Crystal	System	Theory	Remark	Relaxation volume at charge +2, Fermi level at the top of the valence band [Å^3]	Ω$_{rel}$ for q = +2 with E$_{F}$ at the conduction-band minimum [Å^3]	Strain derivative of the defect formation energy, dE_f/dε, for biaxial tension in the (001) plane, q = +2, E$_{F}$ at the VBM [meV/%]	Strain sensitivity of the defect formation energy under [100] uniaxial tensile stress, signed minimum over orientations (q = +2, Fermi level at VBM) [meV/%]	max. dE_f/dε over orientations (uniaxial stress ∥ [100], tensile ε > 0, q = +2, E$_{F}$ = E$_{VBM}$) [meV/%]
alpha-alumina	$\mathrm{C_{O}}$–$\mathrm{C_{O}}$ complex, lowest-energy structure taken separately for each charge	r2SCAN	not checked against measurements	11.4	27.3	-164	-86	-43